DFT results

| compound | space group | functional | E_form [eV/atom] |
|---|---|---|---|
| Mg2Sc2O5 | Pbam, no. 55 | r2SCAN | -3.40 |
| NbInAl2 | I4/mmm, no. 139 | PBEsol | -0.20 |
| SnTaS2 | R-3m, no. 166 | r²SCAN+rVV10 | -0.91 |
| Hf2MnCd2 | I4/mmm | r2SCAN | -0.06 |
| Na15LiSi7O20(O2)2 | P1 | HSE06 | -2.21 |
| half-Heusler MgCuBi | - | r2SCAN | -0.15 |
| YScN2 | R-3m, no. 166 | r²SCAN+rVV10 | -2.09 |
| RaCd30SeS30 | R-3 | r²SCANh | -0.79 |